With r2SCAN meta-GGA, we obtain for InSb:C (F-43m, N_C = 4.5×10²⁰ cm⁻³, 3.12% of Sb sites) (periodic dopants (q = 0), undoped r2SCAN+rVV10 cell) (remark: not checked against measurements) an average linear lattice expansion if the cell were free to relax of -0.750 %, a lattice strain Δa/a0 normalised by the number of dopant atoms per unit volume of -16.64 Å³ and a theoretical band gap change due to dopant-induced lattice strain alone of 0.137 eV. Calculations on InGaZnO4:La (R3m) at a doping concentration of 7.7×10²⁰ cm⁻³ (6.25% of In replaced) (crystalline, separate Ga and Zn layers, periodic dopants (q = 0), cell fixed to the undoped r2SCAN lattice) with r2SCAN meta-GGA (remark: not checked against measurements) yield an average linear lattice expansion if the cell were free to relax of 0.267 %, a relative change in lattice parameter c on relaxing the cell of -0.124 %, a linear strain transverse to c on releasing the cell constraint of 0.463 %, a lattice strain Δa/a0 normalised by the number of dopant atoms per unit volume of 3.49 Å³ and a theoretical band gap change due to dopant-induced lattice strain alone of -0.021 eV. With r2SCAN+rVV10, we obtain for 2H-MoS2:Ti (P63/mmc, [Ti] = 3.7×10²⁰ cm⁻³, 2% of Mo sites) (bulk layered structure, superlattice of neutral dopant atoms, dopant-free r2SCAN+rVV10 cell parameters) (remark: not checked against measurements) an average linear lattice expansion if the cell were free to relax of -0.077 %, a relative change in lattice parameter c on relaxing the cell of -0.649 %, a linear strain transverse to c on releasing the cell constraint of 0.210 %, a lattice strain Δa/a0 normalised by the number of dopant atoms per unit volume of -2.08 Å³ and a theoretical band gap change due to dopant-induced lattice strain alone of -0.039 eV. With r2SCAN meta-GGA, we obtain for GaP:Te (F-43m, N_Te = 7.7×10²⁰ cm⁻³, 3.12% of P sites) (periodic arrangement of neutral dopant atoms, cell size and shape as in the undoped r2SCAN bulk) (remark: not checked against measurements; rough, as the carriers share unlike valleys) an average linear lattice expansion if the cell were free to relax of 0.361 %, a lattice strain Δa/a0 normalised by the number of dopant atoms per unit volume of 4.67 Å³ and a theoretical band gap change due to dopant-induced lattice strain alone of 0.018 eV. Calculations on Be-substituted GaSb (F-43m, Ga-site dopant fraction 6.25%, dopant concentration 1.1×10²¹ cm⁻³) (periodic dopants (q = 0), undoped r2SCAN+rVV10 cell) with r2SCAN meta-GGA yield an average linear lattice expansion if the cell were free to relax of -0.563 % and a lattice strain Δa/a0 normalised by the number of dopant atoms per unit volume of -5.12 Å³. With r2SCAN meta-GGA, we obtain for α-Ga2O3 (R-3c) with Al/(Al+Ga) = 3.12% (1.3×10²¹ cm⁻³) (periodic arrangement of neutral dopant atoms, cell size and shape as in the undoped r2SCAN bulk) (remark: not checked against measurements) an average linear lattice expansion if the cell were free to relax of -0.132 %, a relative change in lattice parameter c on relaxing the cell of -0.104 %, a linear strain transverse to c on releasing the cell constraint of -0.147 %, a lattice strain Δa/a0 normalised by the number of dopant atoms per unit volume of -1.02 Å³ and a theoretical band gap change due to dopant-induced lattice strain alone of 0.045 eV. With r2SCAN meta-GGA, we obtain for MgZnO2 (Pmc21) with Si on 3.12% of the Zn sites (6.6×10²⁰ cm⁻³) (ordered alloy, periodic array of neutral dopants, at the undoped r2SCAN lattice) (remark: not checked against measurements) an average linear lattice expansion if the cell were free to relax of 0.129 %, a fractional change in lattice parameter a upon cell relaxation of 0.164 %, a relaxed-cell strain along b of 0.042 %, a relative change in lattice parameter c on relaxing the cell of 0.182 %, a lattice strain Δa/a0 normalised by the number of dopant atoms per unit volume of 1.95 Å³ and a theoretical band gap change due to dopant-induced lattice strain alone of -0.012 eV. Calculations on InGaZnO4:Sn (R3m) at a doping concentration of 4.9×10²⁰ cm⁻³ (4% of Zn replaced) (crystalline, separate Ga and Zn layers, periodic dopants (q = 0), cell fixed to the undoped r2SCAN lattice) with r2SCAN meta-GGA (remark: not checked against measurements) yield an average linear lattice expansion if the cell were free to relax of 0.235 %, a relative change in lattice parameter c on relaxing the cell of 0.320 %, a linear strain transverse to c on releasing the cell constraint of 0.193 %, a lattice strain Δa/a0 normalised by the number of dopant atoms per unit volume of 4.79 Å³ and a theoretical band gap change due to dopant-induced lattice strain alone of -0.029 eV.